Simulation summary

compound; system; functional; remark; smallest-magnitude principal component of A(²⁷Al) [MHz]; principal ²⁷Al hyperfine coupling of second-largest magnitude [MHz]; principal ²⁷Al hyperfine coupling of largest magnitude [MHz]
sapphire (alumina); Ga-on-Al substitution (Ga_Al), charge +1, spin 1/2, about C1 symmetry, nucleus: Al with 6 O at 1.85 to 1.97 Å, 3.33 Å from the atom with the most spin; HSE06 hybrid DFT; the isotropic part lacks core polarization; -7.71; -9.47; -9.84